DFT results

- Cs2NaBiBr6 [Fm-3m]: r²SCAN+rVV10 mass per unit volume 4.46 g/cm³, ΔE vs. competing phases 8 meV atom⁻¹, cohesive energy 2.97 eV atom⁻¹
- Zn2SiS4 [I-42m]: B3LYP (remark: without LO-TO splitting) maximum zone-center phonon frequency (no LO-TO splitting) 512 cm-1
- (001)-oriented Mn₃Pd₅ surface [Cmmm]: r²SCAN surface formation energy 1.7 J/m^2
- Ce₂CoSi₂ [C2/m]: r²SCAN (remark: the magnetic order is undecided) maximum atomic magnetic moment μ_max 0.91 Bohr magnetons, saturation magnetisation μ_0M_s 0.10 T, abs((N_↑ − N_↓)/(N_↑ + N_↓)) at EF 61 %